{"compound": "the reaction CH3NH* → CH3* + NH* on Ni/Si-terminated NiSi(111)", "method": "harmonic transition-state theory on r2SCAN+rVV10//rev-vdW-DF2", "remark": "the same calculation in rev-vdW-DF2 missed its lab check on barriers", "log10 of the forward rate constant in s⁻¹ at 200 °C": -8.9, "log10 of the forward rate constant in s⁻¹ at 300 °C": -5.1, "log10 of the forward rate constant in s⁻¹ at 400 °C": -2.5, "common logarithm of the rate constant of the back reaction in s⁻¹ per site, at 300 °C and unit coverages": -14.7}
{"compound": "amorphous In-Ga-Zn oxide (In:Ga:Zn = 5:1:3)", "system": "H atom (neighbours In at 2.00 Å (which has 5 O), In at 2.05 Å (5 O), In at 2.29 Å (5 O); nearest O at 2.45 and 2.50 Å) at interstitial H (charge -1; as H on metal; nearest metals In at 2.0 Å, In at 2.1 Å, In at 2.3 Å, Zn at 2.8 Å and Ga at 3.4 Å)", "method": "HSE06 on r2SCAN geometries", "remark": "such values missed their lab check, which had only other elements; a learned potential made the glass; usually not the lowest form at this charge", "²H QCC (C_Q) [MHz]": 0.023, "electric-field-gradient (EFG) asymmetry η": 0.75}
{"compound": "breakdown of CH2CO already adsorbed on platinum (111) into CH2* and CO*", "method": "rev-vdW-DF2", "remark": "not checked against measurements", "reaction energy E_rxn, non-interacting separate adsorbates [eV]": -0.44}
{"compound": "amorphous multicomponent oxide with In, Ga and Zn cations in a mole ratio of 1:1:4", "system": "Zn atom (with a share of the trapped electrons; neighbours O at 1.93 and 2.03 Å; nearest metal Zn at 2.42 Å; 1.53 Å from the defect) at an O vacancy (charge 0; the missing O was bonded to 1 In and 3 Zn; nearest metals Zn at 1.5 Å, Zn at 1.7 Å, Zn at 1.8 Å, In at 2.3 Å and Zn at 3.3 Å)", "method": "r2SCAN meta-GGA", "remark": "a learned potential made the glass", "excess s-electron population in the atomic sphere over that of the same atom in the absence of the defect": 0.15}